formula  system  theory  remark  Mo 3d5/2 core-level binding energy (CLBE, Fermi-level reference, aligned to one measured peak) [eV]  Mo 3d5/2 core-level shift with respect to the substrate line [eV]
bare (110)-oriented molybdenum surface  surface Mo atom (bonded to H and 10 Mo, and to C of the adsorbate; level with the adsorbate-free surface's top heavy atom; one of 2 alike) beside reacted EtI (split into C2H5 (on Mo) and I (on Mo)), at a coverage of 0.89/nm²  PBEsol ΔSCF on r2SCAN+rVV10 geometries  its lab check passed, but had no case like this; other products may be lower  227.69  -0.20